According to DFT (PBEsol), Nb8RuIr3Co12 [R-3m] (remark: doubtful: the cell and its end members may not have kept one structure) has a ΔE_mix vs. R3̄m Nb₂IrCo₃ and R3̄m Nb₂RuCo₃ of 0.693 meV atom⁻¹.